First-principles data

r2SCAN gives trigonal ULu2O6 [P321] a magnetic moment of 0.00 Bohr magnetons per atom.

r2SCAN+rVV10 gives wurtzite LiBr [P63mc] a magnetic moment of 0.00 Bohr magnetons per atom.

r2SCAN predicts that trigonal In2Nb3ZrC2 [P3m1] has a magnetic moment of 0.00 Bohr magnetons per atom.

HSE06+D3 gives monoclinic SnCdAg2Se2S2 [C2] a magnetic moment of 0.00 Bohr magnetons per atom.

r2SCAN gives tetragonal Ga5CuSc [P4/mmm] a magnetic moment of 0.00 Bohr magnetons per atom.

r2SCAN gives NaCaAsO4 [Pnma] a magnetic moment of 0.00 Bohr magnetons per atom.

r2SCANh gives orthorhombic HgBaS2 [Pmc21] a magnetic moment of 0.00 Bohr magnetons per atom.

optB86b-vdW gives orthorhombic Sn3InY2 [Cmmm] a magnetic moment of 0.00 Bohr magnetons per atom.